Al8P3As5 in R3m, +2% biaxial strain in the (0001) plane / GFN1-xTB (tight binding) / cell volume per atom 22.1 A^3/atom
B2 MgLi in Pm-3m, at 6 GPa / PET-OMAD-S (machine-learned potential) / cell volume per atom 16.6 A^3/atom